- ordered Al0.5In0.5Cu (P2/m): DFT-PBE average DOS within approximately ±0.2 eV of the Fermi level 0.342 states/eV per atom, Fermi velocity averaged over the Fermi surface 10.21 10⁵ m/s, VRH shear modulus G 18.76 GPa, VRH Young's modulus 52.12 GPa, Poisson's ratio ν_H in the Hill approximation 0.389, longitudinal acoustic velocity (polycrystalline average) 3.899 km s⁻¹
- intermetallic AuGaAl (F-43m): optB86b-vdW average DOS within approximately ±0.2 eV of the Fermi level 0.299 states/eV per atom, Fermi velocity averaged over the Fermi surface 11.22 10⁵ m/s
- beta-Sn (I41/amd), uniaxial strain ∥ [110]: -2.4%: PBE+D3(BJ) average DOS within approximately ±0.2 eV of the Fermi level 0.467 states/eV per atom, Fermi velocity averaged over the Fermi surface 12.84 10⁵ m/s, energy difference ΔE with respect to the unstrained lattice 3.817 meV atom⁻¹, axial stress under uniaxial loading (tensile positive) -1.794 GPa
- ordered Zr0.75Ti0.25N (P4/mmm), biaxially strained by +1.5% in the (001) plane, cell otherwise fixed: DFT-PBE average DOS within approximately ±0.2 eV of the Fermi level 0.393 states/eV per atom, energy difference ΔE with respect to the unstrained lattice 9.755 meV atom⁻¹, average in-plane normal stress (+ tensile, − compressive) 8.523 GPa